At the LDA on r²SCAN geometries level, glide on (001) with slip vector 1/2[110] in cubic AuCu3 (Pm-3m, No. 221) (interplanar spacing 1.87 Å at the slip plane) (remark: not checked against measurements) shows a γus (normal relaxation only) of 807 mJ/m² and a γ-surface energy at the full slip vector, atoms relaxed only perpendicular to the slip plane of 53.9 mJ/m². At the HSE06 on r²SCAN geometries level, glide on (10-10) with slip vector 1/3[-12-10] in hexagonal AlN (P63mc, No. 186) (for the 1.79 Å interplanar gap, with 10×10²⁰ valence-band holes per cubic centimetre) (remark: not checked against measurements; the cell has little or no gap) shows a γus (normal relaxation only) of 2694 mJ/m².